Calculated properties

Crystal	Symmetry	Case	Method	Remark	Result	lab value
K<sub>3</sub>P (tripotassium phosphide)	Fm-3m, cubic	-	r²SCAN+D3(BJ)	doubtful	hole conductivity effective mass (directional harmonic mean) 1.305 mₑ	-
3C-carborundum	-	+2.4% uniaxial deformation along [110]	DFT-LDA	-	hole conductivity effective mass (directional harmonic mean) 0.500 mₑ; total energy per atom referenced to zero strain 8.132 meV/atom; stress along the uniaxial loading direction (positive for tension) 10.57 GPa	unstrained SiC (3C, F-43m): hole mass = 0.45 m_e
AlBNAs	R3m	-	DFT-LDA	doubtful: the gap is so narrow that the bands may be inverted	hole conductivity effective mass (directional harmonic mean) 0.315 mₑ	-
TiSiC<sub>2</sub>	P-4m2, tetragonal	(110) biaxial strain, ε = -2%	BLYP	-	hole conductivity effective mass (directional harmonic mean) 1.258 mₑ; total energy per atom referenced to zero strain 6.823 meV/atom; avg. in-plane stress (+ = tension) -4.497 GPa	-
Sc2GaN3	I4/mmm	on the lattice of Sc2AlN3	DFT (PBEsol)	doubtful: the gap is so narrow that the bands may be inverted	hole conductivity effective mass (directional harmonic mean) 0.341 mₑ	-
T2-MgAl2C2	P-3m1	+1% uniaxial strain along [11-20]	DFT (PBEsol)	doubtful	hole conductivity effective mass (directional harmonic mean) 0.615 mₑ	-
ScAlN2	R-3m	-0.8% biaxial strain in the (0001) plane	DFT-LDA	-	hole conductivity effective mass (directional harmonic mean) 0.485 mₑ; total energy per atom referenced to zero strain 2.270 meV/atom; avg. in-plane stress (+ = tension) -4.887 GPa	-
K<sub>4</sub>ClF<sub>3</sub>	Pm-3m, cubic	-	LAK	doubtful	hole conductivity effective mass (directional harmonic mean) 2.353 mₑ	-